Simulation summary

slab model of the orthorhombic Pca21 HfO2 (101) surface (free-standing, 10 cation layers), c as the polar axis, unpassivated by r2SCAN+rVV10 (remark: not checked against measurements; it may have no barrier to the lower form; only metastable) -> polar displacement of the cations relative to the anions in the film's middle (in-plane magnitude) 0.163 Å